gaseous Rh(iPr-amd)(CO)⁻, anion of: carbonyl(N,N'-diisopropylacetamidinato)rhodium
functional: ωB97M-V//ωB97X-D3(BJ)
2S+1 (ground state): 2

gaseous BCl2(NHtBu), name: (tert-butylamino)dichloroborane
functional: ωB97M-V//ωB97X-D3(BJ)
first vertical ionization energy: 9.81 eV

the reactant complex of the gas-phase abstraction Cu(iPr-amd) + H → Cu(CH3CH(CH3)NC(CH3)NC(CH3)CH3) + H2, doublet; iPr-amd: N,N'-diisopropylacetamidinate
functional: ωB97X-D3(BJ)
carbon–hydrogen distance for the bond that the reaction cleaves: 1.11 Å
Mayer bond order of the C–H bond broken in the reaction: 0.91
H–H distance (bond formed in the reaction): 4.71 Å
MBO(H–H) for the bond made in the reaction: 0.00

L12 YPd3, at the r2SCAN equilibrium geometry
functional: LAK + Boltzmann transport with a constant mean free path
remark: the same calculation in r2SCAN missed its lab check
295 K Hall concentration (unsigned, from the mean Hall coefficient): 4.69 ×10²² cm⁻³
Hall mobility per nm of mean free path at 295 K: 0.798 cm² V⁻¹ s⁻¹

the reaction cyclo[CH(O)CH2CH2CHCHCH]* → chd* + O* on W(110), chd: 1,3-cyclohexadiene
functional: optB88-vdW//rev-vdW-DF2
remark: not checked against measurements
energy change of the surface reaction, each species adsorbed on its own: -1.36 eV

aqueous-phase scission of the silicon–oxygen bond in Si(OH)F2-OSi(OH)3 (a molecular model for SiO2) by the F⁻ ion, microsolvated by 3 extra waters, 1 mol/L etchant, associative route
functional: PBE0-D3(BJ)/SMD//B3LYP-D4
remark: this method missed its lab check
product-complex free energy at 25 °C, referenced to the free reactants: -16.4 kJ mol⁻¹

Al-doped SiGe (F-43m, 3.7×10²⁰ cm⁻³, 1.56% of Si sites substituted), chemically ordered alloy, periodic neutral impurities, r2SCAN lattice of the undoped host, spin-orbit coupling neglected
functional: TASK on r2SCAN geometries
remark: not checked against measurements
E_V − E_F: 0.207 eV
CBM position above E_F: 1.276 eV

decomposition of adsorbed Al(CH2CHCH2)(C2H5)2 to adsorbed Al(CH2CHCH2)(C2H5) and adsorbed C2H5 on Al/Co-terminated CoAl(110)
functional: rev-vdW-DF2
remark: close to its periodic image, so may depend on the cell's size; the barrier may be far too high, as the path may not begin at the reactant's lowest pose; the path may not begin at the reactant's pose
d(Al–C) at the transition state for the bond being cleaved: 2.44 Å
magnitude of the imaginary vibrational wavenumber at the saddle point, slab kept rigid: 60 1/cm
total net Bader charge of the adsorbed species in the TS geometry: -0.47 e
ZPE(TS) − ZPE(reactant state): -0.04 eV

wurtzite GaN containing 8.33 at.% boron relative to total cations, (0001) film, in-plane biaxial strain +1%, a single quasi-random Ga44B4N48 configuration
functional: PBEsol
remark: not checked against measurements
lattice parameter a: 3.161 Å
lattice parameter c: 5.077 Å

amorphous Si3N4 film surface with NH2 and NH site densities of 4.3 and 4.3 nm⁻², respectively, reaction [C5H7O2]* + Mo(C6H6)2 → [C5H7O2]Mo(C6H6)* + C6H6 at a full inhibitor layer of acetylacetone (enol) (bound by Hacac + NH2* → C5H7O2* + NH3; 3.4 per nm²), cell footprint 1.16 nm², gas pressure set to 10 Pa
functional: transition-state theory on HSE06-D3(BJ)//r2SCAN+rVV10
remark: not checked against measurements; its edge-sharing tetrahedra may be unusually reactive; one patch of a glass that a learned potential made; the slab has a lower form; with estimated vibrations
E_a for desorption of the gaseous product (Arrhenius, 250 °C): 0.45 eV
log10 k in s⁻¹ for the product desorption step at 250 °C: 12.0

atomic H adsorbed on Mo(110) precovered with 7.1 CH3 per nm², 1.12 nm² cell
functional: optB88-vdW//rev-vdW-DF2
remark: the same calculation in rev-vdW-DF2 missed its lab check on clean surfaces
formation energy referenced to gas-phase H2: -0.54 eV
adsorption energy difference from the bare surface (positive if weaker): 0.14 eV

O vacancy with 2 Al in place of Hf and Zr beside it near the interface of orthorhombic Hf0.5Zr0.5O2(100) on amorphous SiO2, in o-Hf0.5Zr0.5O2, 0.3 Å away from interface 1
functional: r²SCAN
remark: one site in one model; the same calculation in HSE06 missed its lab check
E_t − E_V (+2/0, o-Hf0.5Zr0.5O2): 0.72 eV
E_t − E_V (0/-2, o-Hf0.5Zr0.5O2): 3.69 eV

amorphous Al2O3 with 7.2 OH/nm², reaction O-H* + RuO4 → O-RuO3(OH)*, cell footprint 1.11 nm², gas pressure set to 10 Pa
functional: transition-state theory on r2SCAN+rVV10
remark: this method missed its lab check on sticking probabilities; includes a surface proton's move; one patch of a glass that a learned potential made; other bonds change too; the slab has a lower form; with estimated vibrations
log10 of the prefactor of the reaction from the adsorbed state in s⁻¹ at 250 °C: 12.0
log10[k(250 °C)/s⁻¹] for the adsorbed precursor state reacting: 0.2

solid C17H45GeN3Si4 (SMILES CC(C)(C)C1=[N+]([Si](C)(C)C)[Ge-]([N]([Si](C)(C)C)[Si](C)(C)C)[N]1[Si](C)(C)C), P21/c molecular crystal with 4 formula units in the primitive unit cell
functional: rev-vdW-DF2
remark: this method missed its lab check on differences between like compounds; this functional's sublimation energies depend on the pseudopotentials
ΔE_sub (static, no vibrations): 135.1 kJ mol⁻¹
latent heat of sublimation at 298 K, estimated by subtracting 2RT from the static energy: 130.2 kJ mol⁻¹
energy required to separate the crystal into isolated molecules frozen at their crystal geometry: 140.6 kJ mol⁻¹
conformational energy change from the in-crystal to the relaxed gas-phase geometry: -5.5 kJ mol⁻¹

isolated Cu adatom on 1 ML pseudomorphic Co/Cu(100)
functional: transition-state theory on r2SCAN+rVV10 with PBEsol's prefactor
remark: not checked against measurements; the program warned about an electronic state; the added element's arrangement is assumed; the prefactor is assumed, and may be tenfold off
atomic exchange rate per path, adatom with surface atom, at 25 °C: 0.016 s⁻¹
atomic exchange rate per path, adatom with surface atom, at 100 °C: 12 s⁻¹
atomic exchange rate per path, adatom with surface atom, at 250 °C: 23000 s⁻¹
atomic exchange rate per path, adatom with surface atom, at 400 °C: 1.5e+06 s⁻¹

oxygen-vacancy–nitrogen complex near the interface of an amorphous Al2O3 film on amorphous InGaZnO4, within non-crystalline Al2O3, 2.0 Å from interface no. 1
functional: r²SCAN
remark: one site in one model; a metastable level in HSE06; the glass itself may hold the carrier; includes a wider rearrangement of the stack; the same calculation in HSE06 missed its lab check
(+2/+1) charge transition level above the a-InGaZnO4 VBM: 1.26 eV
(+1/0) charge transition level above the a-InGaZnO4 VBM: 0.78 eV
(0/-1) charge transition level above the a-InGaZnO4 VBM: 0.55 eV

Ge(110) slab with H atoms on the remaining surface sites, band of the Ge-H stretch of GeH bonded to three Ge (3 modes per cell) at the reacting site after the step Si2H6(g) → Si2H5* + H* (at two bonded surface atoms (bare Ge and bare Ge)), in-plane cell area of 1.4 nm²
functional: r2SCAN+rVV10
remark: the product may have lower forms
ω_harm (lowest mode of the band): 2040 1/cm
max. harmonic freq. in the band: 2067 1/cm

Si(110) slab with H atoms on the remaining surface sites, band of the bend of SiH bonded to three Si (4 modes per cell) at the reacting site before the step SiH2Cl2(g) → SiH2Cl* + Cl* (at two bonded surface atoms (bare Ge and bare Ge)), in-plane cell area of 1.3 nm²
functional: PBEsol
remark: not checked against measurements
per-cell infrared absorption intensity for light polarized normal to the surface: 1.6 km/mol

trivalent germanium defect (bonded to two Ge and one O) capped with F near the (001) Ge/SiO2 interface, at a depth of 0.6 Å in the Ge from interface 1
functional: HSE06
remark: one site in one model; the site was built around H, so may be tight; a lower structure may be missing; not checked against measurements
binding energy referenced to interstitial fluorine 7.1 Å inside the germanium (positive when bound, Fermi level at the germanium valence band edge): 2.18 eV
binding energy with respect to the fluorine interstitial 7.1 Å deep in the germanium (positive when bound) for a Fermi level in the middle of the germanium band gap: 2.01 eV
binding energy E_b vs. F_i located 7.1 Å into the Ge (E_F at the Ge CBM, positive = bound): 1.35 eV

gaseous CBr
functional: PBE0-D3(BJ)
d(C-Br), centre to ligand: 1.812 Å
intrinsic atomic orbital (IAO) charge of the central C atom: -0.24 e
q_Bader(C), central atom: -0.01 e

sphalerite-structure Al0.75Sc0.25N:In (16.7 at.% of cations), fully relaxed, single Al28Sc12In8N48 SQS
functional: HSE06 on r2SCAN+rVV10 geometries
remark: not checked against measurements
energy relative to the wurtzite phase: 85.8 meV per formula unit

monoclinic HfO2, N on the O site (NO), at the O site with 3 Hf neighbors (average distance 2.08 Å), spin moment 1 μB in the +2 charge state and 0 μB in the +1 charge state, with the +1 charge state in a metastable structure
functional: HISS
remark: it has rearranged away from the named sites; one charge is never the lowest (negative U); the host also self-traps holes; such barriers missed their lab check, and real ones can be far lower
classical barrier for hole capture at charge state +1 (configuration-coordinate diagram): 0.12 eV
Marcus barrier for hole capture in charge state +1: 0.21 eV

Co/Si-terminated CoSi(100) with adsorbed SiF3I
functional: r2SCAN+rVV10//rev-vdW-DF2
remark: the same calculation in rev-vdW-DF2 missed its lab check; the slab's lower magnetic state isn't used
adsorbate binding energy (negative = attractive): -0.84 eV
ΔE_f [HF(g)/SiH4(g)/HI(g)/H2(g) reference]: -5.58 eV

reaction 2 Al3Ta(s) + Ta(CH3O)5(g) → 5/3 Al2O3(s) + 2/3 Al4C3(s) + 3 TaC(s) + 15/2 H2(g)
functional: RPBE//rev-vdW-DF2
remark: this method missed its lab check, putting depositions too far uphill
ΔE_el for the reaction: -9.40 eV
Gibbs free energy of reaction at 200 °C and 1 bar partial pressure of each gas: -13.63 eV
Gibbs free energy of reaction at 300 °C and 1 bar partial pressure of each gas: -14.15 eV
Gibbs free energy of reaction at 400 °C and 1 bar partial pressure of each gas: -14.70 eV